Computed values

PBEsol on HSE06 geometries predicts that a Tc atom occupying a Ga lattice site in β-Ga2O3 (charge +2, spin 1, on the Ga site with 6 O at a mean 2.00 Å, about C1 symmetry, nucleus: Ga with 4 O at 1.81 to 1.93 Å, 3.4 Å from the atom with the most spin) has a C$_{Q}$(⁶⁹Ga) of 34.1 MHz and a spin-up minus spin-down electron count in the atom's Voronoi cell of 0.010 electrons.
PBEsol on HSE06 geometries gives a zinc–manganese defect pair (Zn$_{Ga}$–Mn$_{Ga}$) in wurtzite GaN [P6$_{3}$mc] (charge -1, spin 2, about Cs symmetry, nucleus: Ga with 4 N at 1.91 to 1.96 Å, 3.17 Å from the atom with the most spin, mean of 2 alike) a C$_{Q}$(⁶⁹Ga) of -7.38 MHz and a spin-up minus spin-down electron count in the atom's Voronoi cell of 0.018 electrons.